First-principles data

r2SCAN meta-GGA run on wurtzite AlN, complex of an yttrium-on-aluminum substitution and a carbon-on-nitrogen substitution, defect charge of +3 (remark: such values missed their lab check; an unsure alignment) finished: initial-state N 1s core-level binding-energy shift relative to the perfect crystal (single atom 3.4 Å from the defect center, lower value of the 2 inequivalent sites at that distance) = 1.20 eV, initial-state chemical shift of the nitrogen 1s binding energy, referenced to the perfect lattice, for the atom with the higher value of 2 distinct kinds lying 3.4 Å from the centre of the defect = 1.80 eV, N 1s initial-state CLS (binding-energy scale, perfect-crystal reference) of one atom at a distance of 3.5 Å from the defect centre = 1.13 eV, N 1s initial-state CLS (binding-energy scale, perfect-crystal reference) of one atom at a distance of 4.7 Å from the defect centre = 2.16 eV